An O atom (bonded to 1 Al at 1.80 Å and 2 Hf at 2.00 to 2.28 Å; 4.4 Å from the defect's centre; 1.4 Å into the amorphous HfO2 from the interface) at an O vacancy (charge +2; 1.0 Å into the amorphous Al2O3 from the interface) in a stack of amorphous HfO2/amorphous Al2O3 heterostructure was studied in r²SCAN ΔSCF on HSE06 geometries (remark: atoms' shifts narrowly missed their lab check; one small model of the interface; includes a wider rearrangement of the stack), where its defect-induced shift in the O 1s binding energy of the same atom equals 0.38 eV.
A S(O) center in cubic dysprosium(III) oxide was studied in DD-RSH-CAM (remark: a charge may not be stable; the host's gap may be too wide; 4f levels left out), where its charge-state transition level (-/2-) referenced to the VBM equals 6.68 eV and its charge-state transition level (-/2-) under the CBM equals 0.05 eV.